{"formula": "silicon-I", "case": "Ge–C defect pair (Ge_Si–C_i), defect charge 0, Cs point symmetry", "xc": "HSE06 at r2SCAN's lattice", "d_min(C–Si) at the defect (64-atom host supercell, 1 k-point) [Å]": 1.729}